Computed values

Crystal & Space group & System & Functional & Remark & Result \\
\hline
rock-salt scandium monosulfide & Fm-3m, no. 225 & (110) surface, 9.1 Å film & DFT-PBEsol & - & density of states within about 0.2 eV of the Fermi level 0.713 states/eV per atom \\
L10 PdAu & - & (110) surface, 6.0 Å film & DFT-PBEsol & - & density of states within about 0.2 eV of the Fermi level 1.102 states/eV per atom \\
Ta2AsP & Imm2 & (100) surface, 10.1 Å film & DFT-r2SCAN & - & density of states within about 0.2 eV of the Fermi level 0.357 states/eV per atom \\
CoPtSi$_4$ & R-3m, no. 166 & (11-20) surface, 5.8 Å film & DFT (LDA) & - & density of states within about 0.2 eV of the Fermi level 0.490 states/eV per atom \\
ordered Hf$_{0.8}$Zr$_{0.2}$C & C2/m, no. 12 & (100) surface, 4.7 Å film & DFT-PBEsol & - & density of states within about 0.2 eV of the Fermi level 0.809 states/eV per atom \\
CoFe & - & film with its surfaces parallel to the (11-20) planes, about 9 Å thick & DFT (LDA) & doubtful: a missing or small moment may come from starting with too little spin, or none & density of states within about 0.2 eV of the Fermi level 2.492 states/eV per atom \\
TaTiC2 & P4/mmm & (110) surface, 8.8 Å film & DFT-PBEsol & - & density of states within about 0.2 eV of the Fermi level 0.242 states/eV per atom \\
tetragonal lanthanum dicarbide & - & (001) surface, 6.5 Å film & DFT-r2SCAN & - & density of states within about 0.2 eV of the Fermi level 0.305 states/eV per atom \\
cobalt (Co) & Fd-3m, no. 227 & (001) surface, 4.3 Å film & DFT-PBE & - & density of states within about 0.2 eV of the Fermi level 1.385 states/eV per atom; spin polarisation near the Fermi level -80.44 %; largest spin moment on one atom 1.895 μB \\
ZrSeTe & P3m1, no. 156 & 2D sheet, 1 layer & DFT (LDA) & - & density of states within about 0.2 eV of the Fermi level 0.274 states/eV per atom \\
CsCl-type LiPb & - & (110) surface, 12.4 Å film & DFT-PBEsol & - & density of states within about 0.2 eV of the Fermi level 0.339 states/eV per atom \\
AuCu$_3$Sn$_4$ & P-3m1, no. 164 & - & PBE+D3(BJ) & - & density of states within about 0.2 eV of the Fermi level 0.319 states/eV per atom \\
Zr$_3$Ga$_2$ & P4/mbm, no. 127 & (100) surface, 3.6 Å film & DFT-PBEsol & - & density of states within about 0.2 eV of the Fermi level 1.578 states/eV per atom \\
anti-CdI2-type dititanium oxide & - & - & DFT-PBE & - & density of states within about 0.2 eV of the Fermi level 0.363 states/eV per atom; mean Fermi velocity 3.817 10⁵ m/s \\
Ni$_3$Sn$_3$Bi & Cm, no. 8 & (010) surface, 8.2 Å film & DFT-PBEsol & - & density of states within about 0.2 eV of the Fermi level 0.673 states/eV per atom \\
calcium (Ca) & - & film with its surfaces parallel to the (110) planes, about 10 Å thick, with Ba for the outermost Ca & PW91 & - & density of states within about 0.2 eV of the Fermi level 1.603 states/eV per atom \\
Ti$_2$PdZn & P4mm, no. 99 & (110) surface, 4.5 Å film & DFT-PBE & - & density of states within about 0.2 eV of the Fermi level 1.009 states/eV per atom \\
ordered Mg$_{0.75}$Cd$_{0.25}$ & P6$_3$/mmc, no. 194 & (10-10) surface, 10.9 Å film & revPBE+D3(BJ) & - & density of states within about 0.2 eV of the Fermi level 0.317 states/eV per atom \\
TiGeSi & C2/c, no. 15 & (001) surface, 8.6 Å film & DFT (LDA) & - & density of states within about 0.2 eV of the Fermi level 0.809 states/eV per atom \\
PdPtTe$_2$ & R3m, no. 160 & (11-20) surface, 8.0 Å film & DFT (LDA) & - & density of states within about 0.2 eV of the Fermi level 0.701 states/eV per atom \\
tetragonal rutile vanadium dioxide & - & (100) surface, 4.5 Å film & DFT-PBE & - & density of states within about 0.2 eV of the Fermi level 0.935 states/eV per atom \\
CoCu & P-3m1, no. 164 & (10-10) surface, 4.3 Å film & DFT-PBEsol & - & density of states within about 0.2 eV of the Fermi level 0.891 states/eV per atom; spin polarisation near the Fermi level -63.26 %; largest spin moment on one atom 1.721 μB \\
Ta$_2$WMo$_2$ & C2/m, no. 12 & - & DFT-PBE & - & density of states within about 0.2 eV of the Fermi level 0.530 states/eV per atom \\
CoWP & Pnma, no. 62 & (001) surface, 13.5 Å film & DFT-PBEsol & - & density of states within about 0.2 eV of the Fermi level 0.690 states/eV per atom \\
L12 PtAu$_3$ & - & (111) surface, 4.7 Å film & DFT-r2SCAN & doubtful: the k-mesh, or the interpolation on it, may be too coarse & density of states within about 0.2 eV of the Fermi level 0.487 states/eV per atom \\
LaScH$_4$ & R-3m, no. 166 & - & DFT-PBE & - & density of states within about 0.2 eV of the Fermi level 0.322 states/eV per atom \\
Ta$_2$NbC$_3$ & P-3m1, no. 164 & (10-10) surface, 5.4 Å film & DFT-PBE & - & density of states within about 0.2 eV of the Fermi level 0.349 states/eV per atom \\
L10 PdNi & - & (110) surface, 7.5 Å film & DFT-PBEsol & - & density of states within about 0.2 eV of the Fermi level 1.678 states/eV per atom; spin polarisation near the Fermi level -72.61 %; largest spin moment on one atom 0.892 μB \\
VPdNi & Imm2 & (110) surface, 10.8 Å film & DFT-PBE & - & density of states within about 0.2 eV of the Fermi level 1.031 states/eV per atom \\
HfWTe$_8$ & P422, no. 89 & (100) surface, 6.5 Å film & PW91 & - & density of states within about 0.2 eV of the Fermi level 0.740 states/eV per atom \\
NaCl-type hafnium carbide & - & (110) surface, 6.5 Å film & DFT-PBEsol & - & density of states within about 0.2 eV of the Fermi level 0.281 states/eV per atom \\
YIn$_3$ & - & film with its surfaces parallel to the (111) planes, about 10 Å thick, with Al for the outermost In & r2SCAN+rVV10 & doubtful & density of states within about 0.2 eV of the Fermi level 0.565 states/eV per atom \\